Simulation summary

## hcp Ru(10-10) roughened by 0.75 monolayer of its own atoms on random lattice sites, mean of 2 samples, cut with its top layer 0.78 Å above the next, 92 Å² surface cell
LAK + Boltzmann transport results
remark: the same calculation in r2SCAN missed its lab check
complement of the specularity parameter, 1 - p (0 for specular scattering): 0.810
Δρ·d per surface, thick-film limit, averaged over current directions: 5.47 μΩ cm nm
surface-scattering contribution to the resistivity–thickness product per surface, thick-film limit, current along [1-210]: 7.47 μΩ cm nm
surface-scattering contribution to the resistivity–thickness product per surface, thick-film limit, current along [0001]: 3.49 μΩ cm nm

## Pd/Si-terminated Fe2P-type Pd2Si(0001) roughened by 0.5 monolayer of its own atoms on random lattice sites, mean of 2 samples, cut with its top layer 1.75 Å above the next (Pd/Si) layer, termination variant 1, 145 Å² surface cell
PBEsol + Boltzmann transport results
remark: the same calculation in r2SCAN missed its lab check on pure metals
complement of the specularity parameter, 1 - p (0 for specular scattering): 0.715
one surface's contribution to (ρ − ρ0)d in a thick film: 37.05 μΩ cm nm

## face-centered cubic Cu(100) with a commensurate 1×1 adlayer of atomic oxygen (one atom per cell), primitive surface mesh
PBEsol + Boltzmann transport results
remark: the same calculation in r2SCAN missed its lab check; the layer's order was imposed; the layer has no moiré or disorder to scatter from
complement of the specularity parameter, 1 - p (0 for specular scattering): 0.003
one surface's contribution to (ρ − ρ0)d in a thick film: 0.03 μΩ cm nm

## bcc W(100) under a thin melt-quenched Ta layer, areal atomic density of layer 30 nm⁻², 2 samples averaged, 161 Å² periodic surface cell
PBEsol + Boltzmann transport results
remark: the same calculation in r2SCAN missed its lab check; a learned potential made the layer; the bare face reconstructs in this cell; so thin a layer can crystallize, which makes the result depend on the cell; the samples are probably one ordered structure
complement of the specularity parameter, 1 - p (0 for specular scattering): 0.612
one surface's contribution to (ρ − ρ0)d in a thick film: 10.59 μΩ cm nm

## C54 TiSi2(001) roughened by a half-monolayer strip of its own atoms between two straight steps, steps about 12.4 Å apart, 118 Å² surface cell, with a the shortest axis and c the longest
PBEsol + Boltzmann transport results
remark: the same calculation in r2SCAN missed its lab check on pure metals; the bare face reconstructs in this cell
complement of the specularity parameter, 1 - p (0 for specular scattering): 0.701
Δρ·d per surface, thick-film limit, averaged over current directions: 11.56 μΩ cm nm
(ρ − ρ_bulk)·t per surface of a thick film (current along [1-10], ∥ steps): 9.48 μΩ cm nm
added resistivity times thickness per surface of a thick film (current perpendicular to [1-10], across the steps): 13.64 μΩ cm nm

## carbon adsorption system on fcc rhodium (111) with one adsorbed atom per cell, surface cell area 100 Å²
PBEsol + Boltzmann transport results
remark: the same calculation in r2SCAN missed its lab check
complement of the specularity parameter, 1 - p (0 for specular scattering): 0.770
one surface's contribution to (ρ − ρ0)d in a thick film: 4.02 μΩ cm nm
diffuse scattering cross-section per defect, σ_diff: 14.7 Å²
added resistivity × thickness versus the clean surface, scaled to one defect per nm²: 0.77 μΩ cm nm

## Mo/Si-terminated A15 Mo3Si(100) with a flat, clean surface, 95 Å² surface cell
PBEsol + Boltzmann transport results
remark: the same calculation in r2SCAN missed its lab check on pure metals
complement of the specularity parameter, 1 - p (0 for specular scattering): 0.119
Δρ·d per surface, thick-film limit, averaged over current directions: 2.37 μΩ cm nm
surface-scattering resistivity × thickness per surface of a thick film, for transport along the more conductive of two perpendicular surface axes: 2.16 μΩ cm nm
added resistivity times thickness per surface of a thick film, current along the more resistive of two perpendicular surface axes: 2.58 μΩ cm nm
1 - p, unrelaxed (0 for a specular surface): 0.132
surface-scattering contribution to the resistivity–thickness product per surface, thick-film limit, for fully diffuse scattering (p = 0): 19.84 μΩ cm nm

## fluorite PtAl2(110) roughened by a half-monolayer strip of its own atoms between two straight steps, steps about 11.8 Å apart, 99 Å² surface cell
LAK + Boltzmann transport results
remark: the same calculation in r2SCAN missed its lab check on pure metals
complement of the specularity parameter, 1 - p (0 for specular scattering): 0.612
Δρ·d per surface, thick-film limit, averaged over current directions: 8.92 μΩ cm nm
(ρ − ρ_bulk)·t per surface of a thick film (current along [1-10], ∥ steps): 6.09 μΩ cm nm
Δρ·d per surface (thick-film limit, current along [001], across the steps): 11.73 μΩ cm nm

## oxygen adsorption system on fcc iridium (100) with one adsorbed atom per cell, surface cell area 118 Å²
r2SCAN + Boltzmann transport results
remark: this method missed its lab check
complement of the specularity parameter, 1 - p (0 for specular scattering): 0.444
one surface's contribution to (ρ − ρ0)d in a thick film: 3.29 μΩ cm nm
diffuse scattering cross-section per defect, σ_diff: 21.0 Å²
added resistivity × thickness versus the clean surface, scaled to one defect per nm²: 1.56 μΩ cm nm

## C11b MoSi2(100) with a flat, clean surface, primitive surface mesh
LAK + Boltzmann transport results
remark: the same calculation in r2SCAN missed its lab check on pure metals
complement of the specularity parameter, 1 - p (0 for specular scattering): 0.036
Δρ·d per surface, thick-film limit, averaged over current directions: 3.36 μΩ cm nm
surface-scattering contribution to the resistivity–thickness product per surface, thick-film limit, current along [010]: 1.07 μΩ cm nm
surface-scattering contribution to the resistivity–thickness product per surface, thick-film limit, current along [001]: 5.67 μΩ cm nm
1 - p, unrelaxed (0 for a specular surface): 0.049
surface-scattering contribution to the resistivity–thickness product per surface, thick-film limit, for fully diffuse scattering (p = 0): 93.00 μΩ cm nm

## CsCl-type RuAl(110) with a flat, clean surface, primitive surface cell
PBEsol + Boltzmann transport results
remark: the same calculation in r2SCAN missed its lab check on pure metals
complement of the specularity parameter, 1 - p (0 for specular scattering): 0.419
Δρ·d per surface, thick-film limit, averaged over current directions: 4.56 μΩ cm nm
surface-scattering contribution to the resistivity–thickness product per surface, thick-film limit, current along [001]: 0.56 μΩ cm nm
surface-scattering contribution to the resistivity–thickness product per surface, thick-film limit, current along [1-10]: 8.55 μΩ cm nm
1 - p, unrelaxed (0 for a specular surface): 0.424
surface-scattering contribution to the resistivity–thickness product per surface, thick-film limit, for fully diffuse scattering (p = 0): 10.87 μΩ cm nm

## CsCl-type RuSi(110) roughened by a half-monolayer strip of its own atoms between two straight steps, steps about 12.4 Å apart, 72 Å² surface cell
r2SCAN + Boltzmann transport results
remark: this method missed its lab check on pure metals
complement of the specularity parameter, 1 - p (0 for specular scattering): 0.462
Δρ·d per surface, thick-film limit, averaged over current directions: 15.16 μΩ cm nm
(ρ − ρ_bulk)·t per surface of a thick film (current along [001], ∥ steps): 9.24 μΩ cm nm
Δρ·d per surface (thick-film limit, current along [1-10], across the steps): 20.90 μΩ cm nm

## thin TiN layer, melted and quenched, on top of an fcc-Ir(100) surface, areal atomic density of layer 44 nm⁻², 2 samples averaged, 118 Å² periodic surface cell
r2SCAN + Boltzmann transport results
remark: this method missed its lab check; a learned potential made the layer; so thin a layer can crystallize, which makes the result depend on the cell
complement of the specularity parameter, 1 - p (0 for specular scattering): 0.684
one surface's contribution to (ρ − ρ0)d in a thick film: 5.07 μΩ cm nm

## P21/m AuAl(010) with one adsorbed N atom per cell, 160 Å² surface cell, cell with β = 92°
r2SCAN + Boltzmann transport results
remark: this method missed its lab check on pure metals; includes a change of the whole surface's reconstruction; a wider cell would probably scatter more
complement of the specularity parameter, 1 - p (0 for specular scattering): 0.483
Δρ·d per surface, thick-film limit, averaged over current directions: 9.89 μΩ cm nm
surface-scattering contribution to the resistivity–thickness product per surface, thick-film limit, current along [100]: 11.26 μΩ cm nm
added resistivity times thickness per surface of a thick film (current perpendicular to [100]): 8.57 μΩ cm nm
diffuse scattering cross-section per defect, σ_diff: 40.1 Å²
added resistivity × thickness versus the clean surface, scaled to one defect per nm²: 8.20 μΩ cm nm

## NiSi(010) (MnP type) + 0.75 ML self-adatoms (random lattice sites), arithmetic mean, n = 2 samples, simulation cell 114 Å² in area
LAK + Boltzmann transport results
remark: the same calculation in r2SCAN missed its lab check on pure metals
complement of the specularity parameter, 1 - p (0 for specular scattering): 0.885
Δρ·d per surface, thick-film limit, averaged over current directions: 19.26 μΩ cm nm
surface-scattering contribution to the resistivity–thickness product per surface, thick-film limit, current along [100]: 15.08 μΩ cm nm
surface-scattering contribution to the resistivity–thickness product per surface, thick-film limit, current along [001]: 23.44 μΩ cm nm

## Al-terminated θ-CuAl2(001) with 8.3 O atoms per nm², deposited at random and annealed, mean of 2 samples, 144 Å² surface cell
PBEsol + Boltzmann transport results
remark: the same calculation in r2SCAN missed its lab check on pure metals
complement of the specularity parameter, 1 - p (0 for specular scattering): 0.700
one surface's contribution to (ρ − ρ0)d in a thick film: 13.29 μΩ cm nm

## thin Al2O3 layer, melted and quenched, on top of an fcc-Cu(111) surface, areal atomic density of layer 51 nm⁻², 2 samples averaged, 89 Å² periodic surface cell
PBEsol + Boltzmann transport results
remark: the same calculation in r2SCAN missed its lab check; a learned potential made the layer
complement of the specularity parameter, 1 - p (0 for specular scattering): 0.633
one surface's contribution to (ρ − ρ0)d in a thick film: 7.31 μΩ cm nm

## F adatom on Os2Al3-type Ru2Al3(110), one per surface cell, surface cell area 155 Å²
LAK + Boltzmann transport results
remark: the same calculation in r2SCAN missed its lab check on pure metals
complement of the specularity parameter, 1 - p (0 for specular scattering): 0.553
Δρ·d per surface, thick-film limit, averaged over current directions: 28.36 μΩ cm nm
surface-scattering contribution to the resistivity–thickness product per surface, thick-film limit, current along [1-10]: 19.37 μΩ cm nm
surface-scattering contribution to the resistivity–thickness product per surface, thick-film limit, current along [001]: 37.37 μΩ cm nm
diffuse scattering cross-section per defect, σ_diff: 22.7 Å²
added resistivity × thickness versus the clean surface, scaled to one defect per nm²: 11.62 μΩ cm nm

## thin SiO2 layer, melted and quenched, on top of an fcc-Ir(100) surface, areal atomic density of layer 38 nm⁻², 2 samples averaged, 118 Å² periodic surface cell
r2SCAN + Boltzmann transport results
remark: this method missed its lab check; a learned potential made the layer
complement of the specularity parameter, 1 - p (0 for specular scattering): 0.730
one surface's contribution to (ρ − ρ0)d in a thick film: 5.41 μΩ cm nm

## Al-terminated L12 Al3Sc(100) with one adsorbed F atom per cell, surface cell area 134 Å²
LAK + Boltzmann transport results
remark: the same calculation in r2SCAN missed its lab check on pure metals
complement of the specularity parameter, 1 - p (0 for specular scattering): 0.217
one surface's contribution to (ρ − ρ0)d in a thick film: 5.84 μΩ cm nm
diffuse scattering cross-section per defect, σ_diff: 26.6 Å²
added resistivity × thickness versus the clean surface, scaled to one defect per nm²: 7.14 μΩ cm nm

## hydrogen adsorption system on fcc aluminum (111) with one adsorbed atom per cell, surface cell area 111 Å²
LAK + Boltzmann transport results
remark: the same calculation in r2SCAN missed its lab check
complement of the specularity parameter, 1 - p (0 for specular scattering): 0.514
one surface's contribution to (ρ − ρ0)d in a thick film: 4.97 μΩ cm nm
diffuse scattering cross-section per defect, σ_diff: 4.0 Å²
added resistivity × thickness versus the clean surface, scaled to one defect per nm²: 0.39 μΩ cm nm

## bcc W(110) surface with one Ti adatom per surface cell, surface cell area 114 Å²
PBEsol + spin-orbit coupling + Boltzmann transport results
remark: the same calculation in r2SCAN missed its lab check; a lower electronic state was found but not used
complement of the specularity parameter, 1 - p (0 for specular scattering): 0.444
Δρ·d per surface, thick-film limit, averaged over current directions: 7.00 μΩ cm nm
surface-scattering contribution to the resistivity–thickness product per surface, thick-film limit, current along [001]: 8.31 μΩ cm nm
surface-scattering contribution to the resistivity–thickness product per surface, thick-film limit, current along [1-10]: 5.70 μΩ cm nm
diffuse scattering cross-section per defect, σ_diff: 42.9 Å²
added resistivity × thickness versus the clean surface, scaled to one defect per nm²: 6.76 μΩ cm nm

## PtSi(010) substrate with the MnP-type structure and a thin melt-quenched Al2O3 coating, areal atomic density of layer 49 nm⁻², 2 samples averaged, 134 Å² periodic surface cell
PBEsol + Boltzmann transport results
remark: the same calculation in r2SCAN missed its lab check on pure metals; a learned potential made the layer
complement of the specularity parameter, 1 - p (0 for specular scattering): 0.820
Δρ·d per surface, thick-film limit, averaged over current directions: 24.55 μΩ cm nm
surface-scattering contribution to the resistivity–thickness product per surface, thick-film limit, current along [100]: 23.65 μΩ cm nm
surface-scattering contribution to the resistivity–thickness product per surface, thick-film limit, current along [001]: 25.45 μΩ cm nm

## Al-terminated θ-CuAl2(110) under a thin melt-quenched SiO2 layer, layer of 39 atoms per nm², mean of 2 samples, cut with its top layer 1.35 Å above the next (Al) layer, termination variant 1, 163 Å² surface cell
PBEsol + Boltzmann transport results
remark: the same calculation in r2SCAN missed its lab check on pure metals; a learned potential made the layer
complement of the specularity parameter, 1 - p (0 for specular scattering): 0.776
Δρ·d per surface, thick-film limit, averaged over current directions: 9.69 μΩ cm nm
surface-scattering contribution to the resistivity–thickness product per surface, thick-film limit, current along [001]: 9.02 μΩ cm nm
surface-scattering contribution to the resistivity–thickness product per surface, thick-film limit, current along [1-10]: 10.35 μΩ cm nm